Simulation summary

Calculations on the band of the O-H stretch of weakly hydrogen-bonded OH bonded to Si (the lower in wavenumber of 2 such; one mode per cell) at the reacting site after the step O-H* + BCl3 → O-BCl2* + HCl on low-cristobalite SiO2(101) (single-silanol coverage: 4.9 nm⁻²) (slab model with a cell area of 1.6 nm²) with rev-vdW-DF2 (remark: the product may have lower forms) yield a mean internuclear distance r of the bonds taking part in the stretch of 0.979 angstrom.

With PBEsol, we obtain for the band of the Si-H stretch of SiH bonded to three Rh (one mode per cell) at the reacting site before the step SiH3* → SiH2* + H* (earlier: SiH4 dissociates at its bond to H) on bare Rh(111) (1.0 nm² cell) (remark: two H had left the Si atom beforehand, which the equation doesn't show) a mean internuclear distance r of the bonds taking part in the stretch of 1.505 angstrom.

With r2SCAN+rVV10, we obtain for the band of the O-H stretch of hydrogen-bonded OH bonded to two Zn (the lower in wavenumber of 2 such; one mode per cell) at the reacting site after the step O-MoO2Cl* + H2O → O-MoO2(OH)* + HCl (earlier: MoO2Cl2 binds at O-H and loses Cl as HCl) on a-InGaZnO4 with 6.9 surface OH sites per nm² (slab model with a cell area of 1.2 nm²) (remark: one small patch, and a learned potential made the glass; the product may have lower forms) a mean internuclear distance r of the bonds taking part in the stretch of 0.974 angstrom, a Cartesian force constant of the bonded pair projected onto the bond axis of 44.3 eV/Å² and a H···O hydrogen bond distance of 2.00 angstrom.

Calculations on the band of the symmetric C-H stretch of CH3 bonded to Si (one mode per cell) at the reacting site after the step SiMe3(NMe2) → SiMe3* + NMe2* on bare β-Si3N4(0001) (1.5 nm² cell) with PBEsol (remark: the product may have lower forms) yield a mean internuclear distance r of the bonds taking part in the stretch of 1.104 angstrom.